Crystal  Symmetry  System  Functional  Remark  FWHM at 0 K of the luminescence from electron capture by a centre of charge +1 [eV]
Si  -  As_{Si}–V_{Si}, spin state with total moment 0 μB for defect charge +1 and 1 μB for defect charge 0  HISS  such values missed their lab check  0.13
monoclinic HfO2  P21/c  Sr on Hf's site, net spin 1 μB at charge +1 and 0 μB at charge 0, in a metastable form at charge 0  HISS  such values missed their lab check  0.59